First-principles data

TiVB2 [Pmc21] (at 10 GPa) was studied in BEEF-vdW, where its mean density of states in a window of roughly ±0.2 eV centred on EF equals 0.429 states/eV per atom. Within DFT-PBEsol, Ru2B3 [P63/mmc] (+2% biaxial strain in the (11-20) plane) is found to have a mean density of states in a window of roughly ±0.2 eV centred on EF of 0.221 states/eV per atom, an E_strained − E_unstrained of 15.57 meV/atom and an average in-plane stress (tensile positive) of 13.36 GPa. Within DFT (LDA), FePtCu2 [I-4m2] is found to have a mean density of states in a window of roughly ±0.2 eV centred on EF of 0.756 states/eV per atom, an average band velocity magnitude at EF of 2.980 10⁵ m/s, a spin polarisation of the electronic states near the Fermi level of -58.63 %, a G_VRH of 70.76 GPa, a Hill-averaged Young's modulus of 191.7 GPa and a single-crystal elastic constant C11 of 268.9 GPa. Within DFT-PBEsol, monoclinic NiTaNb2W4 [C2/m, no. 12] (-3% (001) biaxial strain) is found to have a mean density of states in a window of roughly ±0.2 eV centred on EF of 0.754 states/eV per atom, an E_strained − E_unstrained of 37.67 meV/atom and an average in-plane stress (tensile positive) of -13.20 GPa. trigonal Nb2MoSe4Te2 [P3m1, no. 156] (uniaxial strain ∥ [1-100]: -0.5%) was studied in OFR2, where its mean density of states in a window of roughly ±0.2 eV centred on EF equals 0.793 states/eV per atom. hexagonal PtNi3Si2 [P-6m2, no. 187] (pressurized to 3 GPa) was studied in DFT-r2SCAN, where its mean density of states in a window of roughly ±0.2 eV centred on EF equals 0.526 states/eV per atom. Within GFN1-xTB (tight binding), hexagonal WTiS2Se2 [P-6m2, no. 187] ((0001) biaxial strain, ε∥ = +2.4%, ε⊥ = 0) (remark: doubtful: it relaxed to a cell whose proportions differ from the given one's by over 8%) is found to have a mean density of states in a window of roughly ±0.2 eV centred on EF of 0.828 states/eV per atom, an E_strained − E_unstrained of 11.50 meV/atom and an average in-plane stress (tensile positive) of 4.138 GPa. Within DFT-r2SCAN, tetragonal MoPd8 [I4/mmm, no. 139] (-0.75% (001) biaxial strain) (remark: doubtful: the average over energy may be far from the value at the Fermi level itself, and can even change the other way) is found to have a mean density of states in a window of roughly ±0.2 eV centred on EF of 0.788 states/eV per atom. Within DFT-r2SCAN, tetragonal Ta3Al4 [I4/mmm, no. 139] (at the lattice parameters of Mo3Al4) is found to have a mean density of states in a window of roughly ±0.2 eV centred on EF of 0.619 states/eV per atom. trigonal SnGe2STe2 [P-3m1, no. 164] (pressurized to 1 GPa) was studied in DFT (LDA) (remark: doubtful), where its mean density of states in a window of roughly ±0.2 eV centred on EF equals 0.035 states/eV per atom. In the lab, NbIr (P4/mmm) shows a Young's modulus of 268 GPa (L1_0). Within DFT (LDA), NbIr [P4/mmm] is found to have a mean density of states in a window of roughly ±0.2 eV centred on EF of 0.806 states/eV per atom, an average band velocity magnitude at EF of 6.241 10⁵ m/s, a G_VRH of 117.7 GPa, a Hill-averaged Young's modulus of 312.5 GPa, a single-crystal elastic constant C11 of 487.1 GPa and a single-crystal elastic constant C12 of 151.1 GPa. Within TM, hexagonal Co4PdCu [P-6, no. 174] (uniaxial strain ∥ [11-20]: +0.8%) is found to have a mean density of states in a window of roughly ±0.2 eV centred on EF of 0.843 states/eV per atom, a spin polarisation of the electronic states near the Fermi level of -66.70 % and a highest spin moment of any atom of 1.823 μB. Within DFT-PBEsol, tetragonal TiFe3Al2 [P4/mmm, no. 123] (-1.2% (001) biaxial strain) is found to have a mean density of states in a window of roughly ±0.2 eV centred on EF of 0.979 states/eV per atom, a spin polarisation of the electronic states near the Fermi level of -50.24 %, a highest spin moment of any atom of 0.933 μB, a MCA energy (positive for easy-axis anisotropy) of 0.005 meV/atom, a MAE per unit volume (positive for easy-axis anisotropy) of 0.066 MJ/m³ and a mL (most magnetic element) of 0.029 μB. orthorhombic AlCo [Pnma, no. 62] was studied in DFT-PBEsol, where its mean density of states in a window of roughly ±0.2 eV centred on EF equals 0.896 states/eV per atom. tetragonal HfFeNi6 [P4/mmm, no. 123] was studied in DFT-PBEsol, where its mean density of states in a window of roughly ±0.2 eV centred on EF equals 0.558 states/eV per atom, its spin polarisation of the electronic states near the Fermi level equals -37.06 % and its highest spin moment of any atom equals 3.022 μB. Within HSEsol, MoWC2 [P-6m2] (on the lattice of NbMoC2) is found to have a mean density of states in a window of roughly ±0.2 eV centred on EF of 0.141 states/eV per atom, a G_VRH of 264.8 GPa, a Hill-averaged Young's modulus of 632.5 GPa, a single-crystal elastic constant C11 of 625.1 GPa, a single-crystal elastic constant C12 of 196.4 GPa and a single-crystal elastic constant C13 of 142.2 GPa. orthorhombic CaLaGaGe [Amm2, no. 38] was studied in DFT (LDA), where its mean density of states in a window of roughly ±0.2 eV centred on EF equals 0.507 states/eV per atom and its average band velocity magnitude at EF equals 3.053 10⁵ m/s. tetragonal Y4AlS3 [I4/mmm, no. 139] was studied in DFT (LDA), where its mean density of states in a window of roughly ±0.2 eV centred on EF equals 0.298 states/eV per atom. hexagonal Nb4InSnC2 [P-6m2, no. 187] was studied in DFT-r2SCAN, where its mean density of states in a window of roughly ±0.2 eV centred on EF equals 0.464 states/eV per atom, its G_VRH equals 89.78 GPa, its Hill-averaged Young's modulus equals 228.1 GPa, its single-crystal elastic constant C11 equals 269.9 GPa, its single-crystal elastic constant C12 equals 92.99 GPa and its single-crystal elastic constant C13 equals 125.1 GPa. Within DFT (LDA), monoclinic SbOI3 [C2/m, no. 12] is found to have a mean density of states in a window of roughly ±0.2 eV centred on EF of 0.590 states/eV per atom. Within PBEsol+SOC, FeNi2Ga [P4/mmm] is found to have a mean density of states in a window of roughly ±0.2 eV centred on EF of 0.914 states/eV per atom, a highest spin moment of any atom of 2.396 μB and a largest absolute orbital contribution to an atom's magnetic moment of 0.086 μB. A7 elemental phosphorus [R-3m, no. 166] was studied in r2SCAN+D3(BJ), where its mean density of states in a window of roughly ±0.2 eV centred on EF equals 0.150 states/eV per atom and its average band velocity magnitude at EF equals 6.665 10⁵ m/s. orthorhombic Zr3Ir2Cu [Cmmm, no. 65] was studied in DFT-r2SCAN, where its mean density of states in a window of roughly ±0.2 eV centred on EF equals 0.558 states/eV per atom. Within DFT-HSE06, monoclinic Pd7Sn3 [C2/m, no. 12] (+1% (001) biaxial strain) is found to have a mean density of states in a window of roughly ±0.2 eV centred on EF of 0.334 states/eV per atom, an E_strained − E_unstrained of 2.188 meV/atom and an average in-plane stress (tensile positive) of 2.044 GPa.